{"formula": "Hf", "sg": "P6_3/mmc, no. 194", "case": "Rh on Hf's site at the I2 stacking fault on (0001)", "xc": "DFT-r2SCAN", "remark": "not checked against measurements; a lower structure may be missing", "segregation energy (on the site nearest the fault plane, negative if bound) [eV]": -0.078, "segregation energy (on the lowest site near the fault, negative if bound) [eV]": -0.179}
{"formula": "Pt", "sg": "Fm-3m, no. 225", "case": "S on Pt's site at the top of the slip by 1/6[11-2] on (111)", "xc": "PBEsol on r2SCAN geometries", "remark": "not checked against measurements; a lower structure may be missing", "segregation energy (on the site nearest the fault plane, negative if bound) [eV]": -0.232}
{"formula": "substitutional S at a top-layer Al site of the Al-terminated NiAl(100) surface", "xc": "RPBE on rescaled rev-vdW-DF2 geometries", "remark": "the same calculation in rev-vdW-DF2 missed its lab check on pure metals; metastable, as the impurity lies over 1 eV lower away from the site", "segregation energy (from the like site 5.7 Å deep, negative if this site is favored) [eV]": -2.40}
{"formula": "As_Ti in C49-TiSi2(021) (Si termination, site depth 4.2 Å)", "case": "axes a < c < b", "xc": "BEEF-vdW on rescaled rev-vdW-DF2 geometries", "remark": "the same calculation in rev-vdW-DF2 missed its lab check on pure metals; the real surface would probably be partly covered by its own adatoms; reference state: metastable, as a structure with a displaced host atom lies lower", "segregation energy (from the like site 4.5 Å deep, negative if this site is favored) [eV]": 0.17}
{"formula": "ScSi(010) slab with one Sn atom substituted at the Si site 0.4 Å below its Sc-terminated surface", "case": "axes c < a < b", "xc": "RPBE on rescaled rev-vdW-DF2 geometries", "remark": "the same calculation in rev-vdW-DF2 missed its lab check on pure metals; reference state: run without spin, though it may be magnetic", "segregation energy (from the like site 5.4 Å deep, negative if this site is favored) [eV]": -0.61}
{"formula": "single Rh-for-Si substitution 0.6 Å under the mixed Co–Si termination of CoSi(100)", "xc": "rev-vdW-DF2", "remark": "this method missed its lab check on pure metals", "segregation energy (from the like site 4.4 Å deep, negative if this site is favored) [eV]": -0.50}
{"formula": "Sc in place of one Cu atom 1.0 Å below the Al-terminated θ-CuAl2(001) surface", "case": "Sc relaxes off the site", "xc": "r2SCAN+rVV10 on rescaled rev-vdW-DF2 geometries", "remark": "the same calculation in rev-vdW-DF2 missed its lab check on pure metals; a whole plane shifted sideways, so it may depend on the slab's size; reference state: in this small cell a structure with slid planes lies lower", "segregation energy (from the like site 3.5 Å deep, negative if this site is favored) [eV]": -1.25}
{"formula": "Os", "sg": "P6_3/mmc, no. 194", "case": "Fe on Os's site at the I2 stacking fault on (0001)", "xc": "DFT-r2SCAN", "remark": "not checked against measurements", "segregation energy (on the site nearest the fault plane, negative if bound) [eV]": -0.235}